ordered CdS<sub>0.25</sub>Se<sub>0.75</sub> (Pmm2), As dopant on a S site (AsS), substituted fraction x = 1/4
functional: r²SCAN
substitution energy E<sub>sub</sub>: 2.4 eV

δ′-Ti2N (I41/amd), Y substituting for Ti, 1 in 20
functional: vdW-DF2
remark: doubtful: it includes the strain energy of another functional's geometry
substitution energy E<sub>sub</sub>: 1.1 eV

Ga<sub>2</sub>AuLa (R-3m), Si dopant on a Ga site (SiGa), substituted fraction x = 1/16
functional: HSE
substitution energy E<sub>sub</sub>: 0.1 eV

SnGe3S2Te2 (Pm), Se substituting for S (5-fold site), 1 in 8
functional: DFT-LDA
remark: doubtful: it includes the strain energy of another functional's geometry
substitution energy E<sub>sub</sub>: 0.2 eV

Zr<sub>2</sub>La<sub>2</sub>O<sub>7</sub> pyrochlore, Mn dopant on a Zr site (MnZr), substituted fraction x = 1/8
functional: GGA-PBEsol
substitution energy E<sub>sub</sub>: 5.7 eV

β-WO<sub>3</sub> (Pbcn), Ru dopant on a W site (RuW), substituted fraction x = 1/8
functional: GGA-PBEsol
remark: doubtful
substitution energy E<sub>sub</sub>: 6.4 eV

ZnCuBa<sub>2</sub> (P6<sub>3</sub>/mmc), Cd dopant on a Cu site (CdCu), substituted fraction x = 1/8
functional: HSE
remark: doubtful
substitution energy E<sub>sub</sub>: -0.1 eV

Ag<sub>5</sub>Sc (P4/mmm), Cu dopant on an Ag site (CuAg) (next to 10 Ag), substituted fraction x = 1/20
functional: r²SCAN
substitution energy E<sub>sub</sub>: 0.4 eV

ZnAg<sub>4</sub>Sr (P-6m2), Pd dopant on an Ag site (PdAg) (8-fold site), substituted fraction x = 1/24
functional: HSE
substitution energy E<sub>sub</sub>: -0.8 eV

Rh (Fm-3m), Mn substituting for Rh, 1 in 27
functional: PET-OMat-S (machine-learned potential)
substitution energy E<sub>sub</sub>: -0.5 eV

Zn<sub>2</sub>BaGeSi (I4mm), Sr dopant on a Ba site (SrBa), substituted fraction x = 1/5
functional: r²SCAN
substitution energy E<sub>sub</sub>: 0.1 eV

In<sub>2</sub>Ni<sub>3</sub>Se<sub>2</sub> (R-3m), Te dopant on a Se site (TeSe), substituted fraction x = 1/8
functional: r²SCAN
substitution energy E<sub>sub</sub>: 0.9 eV

chalcopyrite CdSiAs<sub>2</sub>, Hg dopant on a Cd site (HgCd), substituted fraction x = 1/10
functional: vdW-DF3-opt1
substitution energy E<sub>sub</sub>: 0.5 eV

Sc<sub>4</sub>YN<sub>5</sub> (R-3m), C dopant on a N site (CN) (site 1 of 3), substituted fraction x = 1/15
functional: GGA-PBEsol
substitution energy E<sub>sub</sub>: 4.3 eV

Y<sub>8</sub>P<sub>3</sub>Te<sub>4</sub>Se (R-3m), Lu dopant on an Y site (LuY) (next to 3 P and 3 Te), substituted fraction x = 1/16
functional: r²SCAN+SOC
remark: doubtful: it includes the strain energy of another functional's geometry
substitution energy E<sub>sub</sub>: 0.4 eV

Ga7AlN6P2 (P3m1), S substituting for P (next to 1 Al and 3 Ga), 1 in 8
functional: PET-OMAD-S (machine-learned potential)
substitution energy E<sub>sub</sub>: -0.9 eV

Rh<sub>2</sub>MnSc (P4/mmm), Ag dopant on a Rh site (AgRh), substituted fraction x = 1/16
functional: r²SCAN+rVV10
substitution energy E<sub>sub</sub>: 1.2 eV

AlTi<sub>3</sub> (P6<sub>3</sub>/mmc), Nb dopant on an Al site (NbAl), substituted fraction x = 1/6
functional: GGA-PBEsol
substitution energy E<sub>sub</sub>: 1.9 eV

Cd3Zn2SeTe4 (F222), Sb substituting for Te (next to 2 Cd and 2 Zn), 1 in 12
functional: DFT-LDA
remark: doubtful: it includes the strain energy of another functional's geometry
substitution energy E<sub>sub</sub>: 1.5 eV

Ga<sub>9</sub>Hf<sub>2</sub>Mg (P4/mmm), Ta dopant on a Hf site (TaHf), substituted fraction x = 1/8
functional: r²SCAN+SOC
remark: doubtful: it includes the strain energy of another functional's geometry
substitution energy E<sub>sub</sub>: 1.4 eV

Nb<sub>2</sub>CSb (R-3m), Sn dopant on a Sb site (SnSb), substituted fraction x = 1/13
functional: optB88-vdW
remark: doubtful: it includes the strain energy of another functional's geometry
substitution energy E<sub>sub</sub>: 0.1 eV

Zn<sub>6</sub>Pt<sub>4</sub>La (P-6m2), Au dopant on a Zn site (AuZn) (11-fold site), substituted fraction x = 1/18
functional: r²SCAN
substitution energy E<sub>sub</sub>: 0.7 eV

Ni<sub>2</sub>TiTe<sub>3</sub> (P2<sub>1</sub>/m), Nb dopant on a Ti site (NbTi), substituted fraction x = 1/4
functional: r²SCAN+rVV10
substitution energy E<sub>sub</sub>: 0.6 eV

α-TeO<sub>2</sub> (P4<sub>1</sub>2<sub>1</sub>2), Br dopant on an O site (BrO), substituted fraction x = 1/16
functional: r²SCAN+D3(BJ)
remark: doubtful: it includes the strain energy of another functional's geometry
substitution energy E<sub>sub</sub>: 3.1 eV